Computed values

NbPt6Cu (P4/mmm) by r²SCAN → interband imaginary permittivity ε″ at 0.5 eV 30, interband imaginary permittivity ε″ at 0.75 eV 42, interband imaginary permittivity ε″ at 1 eV 61, interband imaginary permittivity ε″ at 1.25 eV 50, interband imaginary permittivity ε″ at 1.5 eV 39, interband imaginary permittivity ε″ at 2 eV 49
Cs2NbF6 (P-3m1) by r²SCAN → maximum sphere-projected spin moment 0.49 μ_B
RhGeSe4 (C2/m) by r2SCAN+rVV10 → real permittivity ε′ at 633 nm 10, dielectric loss factor ε″ at 633 nm wavelength 18
RuSb2Te (Immm) by r2SCAN+rVV10 → average Bader volume per Ru atom 18.9 Å^3, average Bader volume per Sb atom 26.5 Å^3, average Bader volume per Te atom 28.1 Å^3
ScNi2Ir (P4/mmm) by r²SCAN → Sc 3d orbital occupancy per atom 2.0, centre of gravity of the occupied Sc 3d states with respect to the Fermi energy -2.66 eV, Ni 3d orbital occupancy per atom 8.8, centre of gravity of the occupied Ni 3d states with respect to the Fermi energy -1.87 eV, Ir 5d orbital occupancy per atom 8.1, centre of gravity of the occupied Ir 5d states with respect to the Fermi energy -2.75 eV
LaSc2Pt2 (I4/mmm) by r²SCAN → real permittivity ε′ at 633 nm -4.2, dielectric loss factor ε″ at 633 nm wavelength 13
CsK2Au3P2 (R-3m) by r2SCAN+rVV10 → valence-band separation E_v1 − E_v2 0.00 eV
SrAuO2 (C2/m) by r²SCAN → m*_DOS (electrons) 1.3 mₑ, effective DOS N_c (T = 300 K) 3.8e+19 cm⁻³, energy difference between the first and second conduction bands 2.02 eV, effective hole mass 1.6 mₑ, effective hole mass for density of states calculations 2.4 mₑ, N_V (300 K) 9.2e+19 cm⁻³
YCu2Al9 (I41/amd) by r²SCAN → absorption cross section per unit volume of a small sphere in water from 400 to 700 nm 8.3 μm²/μm³, absorption cross section per unit volume of a small sphere in water from 700 to 1350 nm 1.8 μm²/μm³
Ag4SbS4 (Cmcm) by r²SCAN → DOS(E_F) 0.17 per eV per atom
CeRh (Cmcm) by r²SCAN → magnetic polarization J 0.084 T, spin polarization at the Fermi level 47 %
Sr2AgFe2N3 (C2/c) by r²SCAN → m*_DOS (electrons) 1.9 mₑ, effective DOS N_c (T = 300 K) 6.4e+19 cm⁻³, separation between the lowest conduction band and the next one of the same spin 0.21 eV, effective hole mass 1.7 mₑ, effective hole mass for density of states calculations 3.8 mₑ, N_V (300 K) 1.8e+20 cm⁻³
TiCu2Al3 (Cmmm) by r²SCAN → absorption cross section per unit volume of a small sphere in water from 400 to 700 nm 13 μm²/μm³, absorption cross section per unit volume of a small sphere in water from 700 to 1350 nm 6.1 μm²/μm³
YTeSe (Immm) by r2SCAN+rVV10 → CIE L* 67, CIELAB a* 3, CIELAB b* 18, CIELAB chroma C* 18
La3ZnIn2 (P-3m1) by r²SCAN → R at λ = 450 nm 58 %, R at λ = 550 nm 62 %, R at λ = 633 nm 57 %, R at λ = 650 nm 57 %
La3Rh2Zn (P4/mmm) by r²SCAN → NN La–Rh separation 3.07 Å, NN La–Zn separation 3.25 Å
TiW3 (P4/mmm) by r²SCAN → average Bader volume per Ti atom 9.5 Å^3, average Bader volume per W atom 17.9 Å^3
75R-SiC by r²SCAN → r2SCAN band gap without spin-orbit coupling 2.33 eV; vs experiment: SiC (6H): band gap = 3.02 eV (at low temperature)
Ca2Pt4ZnSn3 (P-4m2) by r²SCAN → ΔE_f -0.8 eV per atom
NiH6I2 (C2/m) by r2SCAN+rVV10 → NN H–H separation 0.75 Å, NN Ni–I separation 2.49 Å
HfRu3Al2 (P4/mmm) by r²SCAN → unscreened Drude plasma energy 5.86 eV, minimum principal-axis bare plasma energy ħω_p,min 5.55 eV, energy of the lowest plasmon mode 22.24 eV, solar absorptivity of the opaque material 46 %, luminous transmittance of a 10 nm thick film 34 %, bandwidth of hyperbolic dispersion 0.00 eV
Zr2NbRu (P4/mmm) by r²SCAN → NN Zr–Ru separation 2.82 Å, NN Zr–Nb separation 3.00 Å
KTb(SeO4)2 (P-3) by r²SCAN (remark: 4f levels left out) → theoretical minimum vertical gap between the valence and conduction bands 4.80 eV
Bi3GaTe6 (Cmc21) by r2SCAN+rVV10 → valence-band separation E_v1 − E_v2 0.00 eV
gamma-CuI by r2SCAN+rVV10 → NN Cu–I separation 2.59 Å
4H hexagonal perovskite BaRhO3 by r²SCAN → mean Rh spin magnetic moment including the spin polarization it induces 0.99 μ_B
LiBi2IrO6 (P21/c) by r2SCAN shifted to the HSE06 gap → refractive index extrapolated to infinite wavelength 2.99, electronic contribution to the dielectric constant 8.95, 589 nm refractive index 2.07, optical birefringence (λ → ∞) 0.403, 589 nm birefringence 0.527, photon energy hν at the 1 per micron onset of direct absorption 1.49 eV
K2CaI2Br2 (Immm) by r2SCAN+rVV10 shifted to the HSE06 gap → photon energy hν at the 1 per micron onset of direct absorption 4.73 eV, theoretical absorption onset energy minus bandgap 0.64 eV, photon energy hν at the 10 per micron onset of direct absorption 5.61 eV, direct-transition absorption coefficient α(589 nm) 0.00 per μm, ideal solar cell efficiency for a 0.5 μm thick absorber with direct absorption only 0.0 %
LiCd3 (P63/mmc) by r²SCAN → Cd 4d orbital occupancy per atom 10, centre of gravity of the occupied Cd 4d states with respect to the Fermi energy -9.32 eV
Fe2Ni (Cmcm) by r²SCAN → iron 3d density of states at the Fermi energy per eV per iron atom 0.59, nickel 3d density of states at the Fermi energy per eV per nickel atom 0.63
pure-silica chabazite (SiO2) by r²SCAN → E_above_hull 21 meV/atom, cohesive energy of the solid 6.45 eV per atom, mass per unit volume 1.51 g/cc; vs experiment: SiO2 (hexagonal quartz-like): density = 2.65 g/cm³; SiO2 (phase not stated): cohesive energy = 445.8 kcal/mol (crystalline)
In2SiO5 (Pnnm) by r²SCAN → average Bader volume per In atom 12.5 Å^3, average Bader volume per Si atom 2.9 Å^3, average Bader volume per O atom 15.9 Å^3